Computed values

According to HSE06 + spin-orbit coupling, p-type transport in C11H16N2O6Zn in P1 has a (S²σ/τ)_max at T = 300 K of 6.9 ×10¹⁰ W/(m K² s), a (S²σ/τ)_max at T = 600 K of 7.8 ×10¹⁰ W/(m K² s) and a (S²σ/τ)_max at T = 900 K of 8.2 ×10¹⁰ W/(m K² s). According to r²SCAN + spin-orbit coupling, p-type transport in NaCaSiO3(OH) in P2_1 (remark: The holes are so heavy that they may hop rather than move in bands, which the calculation assumes) has a (S²σ/τ)_max at T = 300 K of 14 ×10¹⁰ W/(m K² s), a (S²σ/τ)_max at T = 600 K of 17 ×10¹⁰ W/(m K² s) and a (S²σ/τ)_max at T = 900 K of 16 ×10¹⁰ W/(m K² s). According to r²SCAN + spin-orbit coupling, electrons in Sr3Ga2N4 in C2/c has a peak τ-scaled power factor σS²/τ at 300 K under the constraint abs(S) ≥ 100 μV K⁻¹ of 2.0 ×10¹⁰ W/(m K² s), a peak τ-scaled power factor σS²/τ at 600 K under the constraint abs(S) ≥ 100 μV K⁻¹ of 5.5 ×10¹⁰ W/(m K² s) and a peak τ-scaled power factor σS²/τ at 900 K under the constraint abs(S) ≥ 100 μV K⁻¹ of 11 ×10¹⁰ W/(m K² s). At the r²SCAN + spin-orbit coupling level, mobile electrons in skutterudite CeFe4P12 (remark: The undoped crystal's own electrons and holes change the coefficient by 10 μV/K or more up to 10¹⁸ per cm³ at 300 K, up to 10²⁰ at 600 K and up to 10²¹ at 900 K, and the second set's often at heavier doping and lower temperature too. Those values, of which some even have their sign reversed, hang on the gap, and on giving electrons and holes the same relaxation time. r2SCAN usually makes a gap too narrow; The electrons are so heavy that they may hop rather than move in bands, which the calculation assumes) shows a (S²σ/τ)_max at T = 300 K of 3.2 ×10¹⁰ W/(m K² s), a (S²σ/τ)_max at T = 600 K of 2.0 ×10¹⁰ W/(m K² s) and a (S²σ/τ)_max at T = 900 K of 0.031 ×10¹⁰ W/(m K² s).